DFT results

Hf(NEtMe)4 adsorbed on bare Ta(110), molecular adsorbate, areal density 0.81 nm⁻² by r2SCAN+rVV10 => min. d(C–Ta), adsorbate C to surface Ta 2.80 Å, min. d(N–Ta), adsorbate N to surface Ta 2.26 Å, min. d(H–Ta), adsorbate H to surface Ta 2.27 Å, largest change in hafnium-nitrogen bond length on adsorption 0.150 Å, largest change in carbon-nitrogen bond length on adsorption 0.047 Å, largest change in carbon-hydrogen bond length on adsorption 0.031 Å